First-principles data

When an O atom (bonded to 3 Ga; 3.81 Å from the defect) (the higher in shift of 2 such) at interstitial H (charge +1; as a hydroxyl; nearest metals Ga at 2.3 Å, Ga at 2.4 Å, Ga at 2.5 Å, Ga at 2.7 Å and Ga at 3.1 Å) in Ga2O3 in the amorphous phase is calculated with r2SCAN (remark: not checked against measurements; a learned potential made the glass; without the cell's charged background, about 0.2 eV higher per unit of positive charge; with the core hole its sign may differ), the initial-state chemical shift of the O 1s binding energy from its mean in the defect-free film is 0.04 eV and the initial-state contribution to the O 1s binding energy shift, referenced to the same atom with no defect present is 0.09 eV. When an O atom (bonded to 2 In, 1 Ga and 1 Zn; 2.61 Å from the defect) at an O vacancy holding one H (charge -1; as H on metal; the missing O was bonded to 3 In and 1 Ga; nearest metals Ga at 2.0 Å, In at 2.3 Å, In at 2.3 Å, In at 2.8 Å and Zn at 3.5 Å) in amorphous In-Ga-Zn oxide (In:Ga:Zn = 3:2:1) is calculated with r2SCAN (remark: not checked against measurements; a learned potential made the glass; it may ionize in a larger cell; metals trap two of the electrons, and in HSE06 such forms are almost never as stable as charge +1; includes a lasting rearrangement of the glass; without the cell's charged background, about 0.2 eV higher per unit of positive charge; with the core hole its sign may differ), the initial-state chemical shift of the O 1s binding energy from its mean in the defect-free film is 0.28 eV and the initial-state contribution to the O 1s binding energy shift, referenced to the same atom with no defect present is 0.09 eV. When an O atom (bonded to 2 In, 1 Ga and 1 Zn; 3.45 Å from the defect) at an O vacancy (charge +2; the missing O was bonded to 2 In and 1 Zn; nearest metals In at 2.0 Å, In at 2.1 Å, Zn at 2.8 Å, Zn at 3.5 Å and Ga at 3.6 Å) in InGaZnO4 in the amorphous phase is calculated with r2SCAN (remark: not checked against measurements; a learned potential made the glass; includes a lasting rearrangement of the glass; without the cell's charged background, about 0.2 eV higher per unit of positive charge; with the core hole its sign may differ), the initial-state chemical shift of the O 1s binding energy from its mean in the defect-free film is 0.65 eV and the initial-state contribution to the O 1s binding energy shift, referenced to the same atom with no defect present is 0.07 eV. We ran r2SCAN on an O atom (neighbours Zn at 1.97 Å (which has 4 O), Zn at 2.00 Å (4 O), Zn at 2.01 Å (4 O), Zn at 2.03 Å (4 O)) in amorphous In-Ga-Zn-O (In:Ga:Zn = 1:1:2) (defect-free, melt-quenched sample 3) (remark: not checked against measurements; a learned potential made the glass) and found that its initial-state chemical shift of the O 1s binding energy from its mean in the defect-free film is -0.18 eV. When an O atom (bonded to 1 Ga and 2 Zn; 2.99 Å from the defect) at an O vacancy holding one H (charge -1; as H on metal; the missing O was bonded to 1 Ga and 3 Zn; nearest metals Zn at 1.5 Å, Zn at 1.6 Å, Zn at 1.8 Å, Zn at 2.0 Å and Zn at 3.3 Å) in amorphous ternary oxide containing gallium and zinc in a mole ratio of 1 to 2 is calculated with r2SCAN (remark: not checked against measurements; a learned potential made the glass; metals trap two of the electrons, and in HSE06 such forms are almost never as stable as charge +1; without the cell's charged background, about 0.2 eV higher per unit of positive charge; with the core hole its sign may differ), the initial-state chemical shift of the O 1s binding energy from its mean in the defect-free film is -0.37 eV and the initial-state contribution to the O 1s binding energy shift, referenced to the same atom with no defect present is 0.14 eV. We ran r2SCAN on an O atom (bonded to 3 In and 1 Zn; 2.99 Å from the defect) at an O vacancy holding one H (charge -1; as H on metal; the missing O was bonded to 2 In, 1 Ga and 1 Zn; nearest metals Ga at 1.9 Å, Zn at 1.9 Å, In at 2.1 Å, In at 2.3 Å and In at 3.7 Å) in amorphous In-Ga-Zn-O (In:Ga:Zn = 3:1:2) (remark: not checked against measurements; a learned potential made the glass; metals trap two of the electrons, and in HSE06 such forms are almost never as stable as charge +1; without the cell's charged background, about 0.2 eV higher per unit of positive charge; with the core hole its sign may differ) and found that its initial-state chemical shift of the O 1s binding energy from its mean in the defect-free film is 0.10 eV and its initial-state contribution to the O 1s binding energy shift, referenced to the same atom with no defect present is 0.04 eV. When an O atom (neighbours Zn at 2.08 Å (which has 4 O), Zn at 2.14 Å (4 O), In at 2.14 Å (5 O), Zn at 2.18 Å (5 O), In at 2.21 Å (4 O); 2.56 Å from the defect) at an O vacancy holding one H (charge +1; as H on metal; the missing O was bonded to 2 In and 2 Zn; nearest metals Zn at 1.8 Å, In at 2.2 Å, In at 2.4 Å, Zn at 2.6 Å and Zn at 3.0 Å) in amorphous In-Zn oxide (In:Zn = 1:3) is calculated with r2SCAN (remark: not checked against measurements; a learned potential made the glass; without the cell's charged background, about 0.2 eV higher per unit of positive charge; with the core hole its sign may differ), the initial-state chemical shift of the O 1s binding energy from its mean in the defect-free film is 0.65 eV and the initial-state contribution to the O 1s binding energy shift, referenced to the same atom with no defect present is 0.36 eV. When the model's only O atom bonded to three Hf in the amorphous SiO2 on the channel's lower face in a stack of HfO2/SiO2 on Si(001) is calculated with PBEsol on HSE06 geometries (remark: atoms' shifts narrowly missed their lab check; one small model of the interface; includes this model's interface dipole), the initial-state O 1s binding-energy shift (relative to the mean line inside the amorphous SiO2 on the channel's upper face) is 0.01 eV. When an O atom (bonded to 4 In; 3.50 Å from the defect) at an O vacancy (charge 0; the missing O was bonded to 2 In and 1 Ga; nearest metals Ga at 1.6 Å, In at 2.2 Å, In at 2.6 Å, Ga at 3.0 Å and In at 3.6 Å) in amorphous ternary oxide containing indium and gallium in a mole ratio of 3 to 1 is calculated with r2SCAN (remark: not checked against measurements; a learned potential made the glass; with the core hole its sign may differ), the initial-state chemical shift of the O 1s binding energy from its mean in the defect-free film is 0.02 eV and the initial-state contribution to the O 1s binding energy shift, referenced to the same atom with no defect present is -0.22 eV. We ran r2SCAN on an O atom (of a hydroxyl; neighbours In at 2.23 Å (which has 6 O), In at 2.26 Å (6 O), In at 2.29 Å (6 O); H at 0.973 Å; 0.97 Å from the defect) at interstitial H (charge -1; as a hydroxyl; nearest metals In at 2.7 Å, In at 2.9 Å, In at 2.9 Å, In at 3.0 Å and In at 3.2 Å) in amorphous In2O3 (remark: not checked against measurements; a learned potential made the glass; the structure isn't a minimum in HSE06; it may ionize in a larger cell; metals trap two of the electrons, and in HSE06 such forms are almost never as stable as charge +1; includes a lasting rearrangement of the glass; without the cell's charged background, about 0.2 eV higher per unit of positive charge; with the core hole its sign may differ) and found that its initial-state chemical shift of the O 1s binding energy from its mean in the defect-free film is 0.59 eV and its initial-state contribution to the O 1s binding energy shift, referenced to the same atom with no defect present is 0.82 eV. When an O atom (bonded to 2 Ga and 1 Zn; 3.10 Å from the defect) at interstitial H (charge +1; as a hydroxyl; nearest metals Zn at 2.3 Å, Ga at 2.4 Å, Zn at 2.6 Å, Zn at 2.8 Å and Ga at 3.1 Å) in amorphous ternary oxide containing gallium and zinc in a mole ratio of 2 to 1 is calculated with r2SCAN (remark: not checked against measurements; a learned potential made the glass; without the cell's charged background, about 0.2 eV higher per unit of positive charge; with the core hole its sign may differ), the initial-state chemical shift of the O 1s binding energy from its mean in the defect-free film is 0.07 eV and the initial-state contribution to the O 1s binding energy shift, referenced to the same atom with no defect present is 0.07 eV. When an O atom (bonded to 3 In and 1 Zn; 3.10 Å from the defect) at an O vacancy holding one H (charge +1; as H on metal; the missing O was bonded to 2 In, 1 Ga and 1 Zn; nearest metals In at 2.1 Å, Zn at 2.2 Å, In at 2.2 Å, Ga at 2.5 Å and Zn at 3.0 Å) in amorphous In-Ga-Zn oxide (In:Ga:Zn = 2:1:1) is calculated with r2SCAN (remark: not checked against measurements; a learned potential made the glass; without the cell's charged background, about 0.2 eV higher per unit of positive charge; with the core hole its sign may differ), the initial-state chemical shift of the O 1s binding energy from its mean in the defect-free film is 0.07 eV and the initial-state contribution to the O 1s binding energy shift, referenced to the same atom with no defect present is -0.03 eV. We ran r2SCAN on an O atom (bonded to 1 In, 1 Ga and 2 Zn; 2.96 Å from the defect) at an O vacancy (charge 0; the missing O was bonded to 1 In and 3 Zn; nearest metals Zn at 1.5 Å, Zn at 1.6 Å, In at 2.0 Å, Zn at 3.1 Å and Ga at 3.6 Å) in amorphous In-Ga-Zn-O (In:Ga:Zn = 2:1:2) (remark: not checked against measurements; a learned potential made the glass; with the core hole its sign may differ) and found that its initial-state chemical shift of the O 1s binding energy from its mean in the defect-free film is 0.38 eV and its initial-state contribution to the O 1s binding energy shift, referenced to the same atom with no defect present is 0.12 eV. When an O atom (bonded to 2 In and 1 Ga; 2.65 Å from the defect) at interstitial H (charge -1; as H on metal; nearest metals In at 1.8 Å, In at 2.7 Å, In at 2.7 Å, In at 3.1 Å and In at 3.1 Å) in amorphous In-Ga-Zn-O (In:Ga:Zn = 10:1:1) is calculated with r2SCAN (remark: not checked against measurements; a learned potential made the glass; usually not the lowest form at this charge; without the cell's charged background, about 0.2 eV higher per unit of positive charge; with the core hole its sign may differ), the initial-state chemical shift of the O 1s binding energy from its mean in the defect-free film is -0.83 eV and the initial-state contribution to the O 1s binding energy shift, referenced to the same atom with no defect present is -0.54 eV. When an O atom (bonded to 2 In and 1 Ga; 3.28 Å from the defect) at an O vacancy holding one H (charge -1; as H on metal; the missing O was bonded to 3 In and 1 Zn; nearest metals In at 1.9 Å, In at 2.2 Å, In at 2.2 Å, In at 2.4 Å and Zn at 2.9 Å) in amorphous In-Ga-Zn-O (In:Ga:Zn = 4:2:3) is calculated with r2SCAN (remark: not checked against measurements; a learned potential made the glass; it may ionize in a larger cell; metals trap two of the electrons, and in HSE06 such forms are almost never as stable as charge +1; without the cell's charged background, about 0.2 eV higher per unit of positive charge; with the core hole its sign may differ), the initial-state chemical shift of the O 1s binding energy from its mean in the defect-free film is 0.17 eV and the initial-state contribution to the O 1s binding energy shift, referenced to the same atom with no defect present is -0.12 eV. We ran r2SCAN on an O atom (bonded to 1 In and 2 Ga; 3.67 Å from the defect) at an O vacancy (charge 0; the missing O was bonded to 1 In and 2 Ga; nearest metals Ga at 1.6 Å, In at 1.6 Å, Ga at 2.7 Å, Ga at 3.0 Å and In at 3.2 Å) in amorphous ternary oxide containing indium and gallium in a mole ratio of 1 to 1 (remark: not checked against measurements; a learned potential made the glass; with the core hole its sign may differ) and found that its initial-state chemical shift of the O 1s binding energy from its mean in the defect-free film is 0.10 eV and its initial-state contribution to the O 1s binding energy shift, referenced to the same atom with no defect present is 0.02 eV. We ran r2SCAN on an O atom (bonded to 1 Ga and 2 Zn; 3.74 Å from the defect) at interstitial H (charge +1; as a hydroxyl; nearest metals Ga at 2.5 Å, Zn at 2.5 Å, Zn at 2.6 Å, Zn at 2.7 Å and In at 2.8 Å) in amorphous In-Ga-Zn-O (In:Ga:Zn = 1:1:4) (remark: not checked against measurements; a learned potential made the glass; without the cell's charged background, about 0.2 eV higher per unit of positive charge; with the core hole its sign may differ) and found that its initial-state chemical shift of the O 1s binding energy from its mean in the defect-free film is -0.12 eV and its initial-state contribution to the O 1s binding energy shift, referenced to the same atom with no defect present is 0.01 eV. We ran r2SCAN on an O atom (bonded to 1 In, 1 Ga and 2 Zn; 3.39 Å from the defect) at interstitial H (charge +1; as a hydroxyl; nearest metals Ga at 2.3 Å, Ga at 2.4 Å, Ga at 2.6 Å, Zn at 2.7 Å and In at 2.7 Å) in amorphous In-Ga-Zn oxide (In:Ga:Zn = 2:2:1) (remark: not checked against measurements; a learned potential made the glass; without the cell's charged background, about 0.2 eV higher per unit of positive charge; with the core hole its sign may differ) and found that its initial-state chemical shift of the O 1s binding energy from its mean in the defect-free film is 0.29 eV and its initial-state contribution to the O 1s binding energy shift, referenced to the same atom with no defect present is -0.03 eV. When an O atom (bonded to 1 In, 1 Ga and 1 Zn; 3.04 Å from the defect) at an O vacancy holding one H (charge +1; as H on metal; the missing O was bonded to 2 In and 2 Zn; nearest metals Zn at 1.8 Å, In at 2.2 Å, Zn at 2.6 Å, In at 3.1 Å and Ga at 3.1 Å) in amorphous In-Ga-Zn-O (In:Ga:Zn = 3:1:1) is calculated with r2SCAN (remark: not checked against measurements; a learned potential made the glass; without the cell's charged background, about 0.2 eV higher per unit of positive charge; with the core hole its sign may differ), the initial-state chemical shift of the O 1s binding energy from its mean in the defect-free film is 0.24 eV and the initial-state contribution to the O 1s binding energy shift, referenced to the same atom with no defect present is 0.11 eV.